First-principles data

We ran r2SCAN+U on magnesium gallium vanadium oxide (MgGaVO4) (P4_122) and found that its net spin moment is 0.00 μB/atom.

We ran r²SCAN on NaSr3IrO6 (R-3c) (remark: the magnetic order is undecided) and found that its net spin moment is 0.18 μB/atom.

When La4Ti5Si4O22 (C2/m) is calculated with r²SCAN (remark: the magnetic order is undecided), the net spin moment is 0.00 μB/atom.

We ran optB86b-vdW on Co2Si-type Sr2Ge and found that its net spin moment is 0.00 μB/atom.

When lithium lutetium oxide (Li3LuO3) (R-3) is calculated with r²SCAN, the net spin moment is 0.00 μB/atom.

We ran r2SCAN+U on K4Fe(P3O9)2·4H2O (P-1) (remark: the magnetic order is undecided) and found that its net spin moment is 0.10 μB/atom.

When Sc2GeI2 (R-3m) is calculated with r2SCAN+D4, the net spin moment is 0.00 μB/atom.

When black orthorhombic CsPbI3 is calculated with r2SCAN+rVV10, the net spin moment is 0.00 μB/atom.

We ran HSE06+D3 on Si2Se (Pmmn) and found that its net spin moment is 0.00 μB/atom.

When K2Dy4Cu4S9 (C2/m) is calculated with r2SCAN+rVV10 (remark: 4f moments left out), the net spin moment is 0.00 μB/atom.

We ran r²SCAN on Al5As3Se3 (Pmm2) and found that its net spin moment is 0.00 μB/atom.

When hafnium molybdenum germanide (Hf2MoGe2) (P4/mbm) is calculated with r²SCAN, the net spin moment is 0.00 μB/atom.

We ran r2SCAN+rVV10 on strontium tin telluride (SrSn3Te4) (Pm) and found that its net spin moment is 0.00 μB/atom.

We ran r²SCAN on scandium vanadium oxide (Sc3VO6) (R-3) (remark: the magnetic order is undecided) and found that its net spin moment is 0.20 μB/atom.

When samarium bismuth oxide (Sm6BiO12) (R-3) is calculated with r2SCAN+rVV10 (remark: 4f moments left out), the net spin moment is 0.05 μB/atom.

When calcium copper arsenide (Ca2Cu6As5) (I4/mmm) is calculated with r²SCAN, the net spin moment is 0.00 μB/atom.

When calcium thulium niobium oxide (Ca2TmNbO6) (Imm2) is calculated with r²SCAN (remark: 4f moments left out), the net spin moment is 0.00 μB/atom.

When barium zinc oxide (BaZn2O3) (Immm) is calculated with r2SCANh, the net spin moment is 0.00 μB/atom.

We ran r²SCAN on gallium chromium oxide (GaCrO3) (C2/c) and found that its net spin moment is 0.00 μB/atom.

When intermetallic Ba2PtAu (Amm2) is calculated with r²SCAN, the net spin moment is 0.00 μB/atom.

When intermetallic Sr2Ir2Sn (Immm) is calculated with r2SCAN+rVV10, the net spin moment is 0.00 μB/atom.

When yttrium bismuth oxide (YBiO3) (R3c) is calculated with r2SCANh, the net spin moment is 0.00 μB/atom.

When sodium hafnium tungsten oxide (Na2HfWO6) (R-3) is calculated with r²SCAN, the net spin moment is 0.00 μB/atom.

We ran r2SCAN+rVV10 on manganese tantalum selenide (MnTa3Se8) (P-3m1) (remark: the magnetic order is undecided) and found that its net spin moment is 0.00 μB/atom.

We ran rev-vdW-DF2 on SbSeI (Pnma) and found that its net spin moment is 0.00 μB/atom.

When potassium tungsten oxide (K2WO4) (C2/m) is calculated with r2SCAN+rVV10, the net spin moment is 0.00 μB/atom.

We ran r²SCAN on technetium ruthenium hydride (Tc6Ru2H) (Fm-3m) and found that its net spin moment is 0.00 μB/atom.

When intermetallic Nb2Co3Ga2 (R3m) is calculated with GGA-PBEsol, the net spin moment is 0.14 μB/atom.

We ran r2SCAN+rVV10 on Cd2GeI6 (R-3m) and found that its net spin moment is 0.00 μB/atom.

When yttrium gallium telluride (Y5GaTe4) (I4/m) is calculated with r2SCAN+rVV10, the net spin moment is 0.00 μB/atom.

When Ag2HgSiTe2Se2 (C2) is calculated with HSE, the net spin moment is 0.00 μB/atom.

When rubidium molybdenum oxide (Rb2Mo3O10) (C2/c) is calculated with r2SCANh, the net spin moment is 0.00 μB/atom.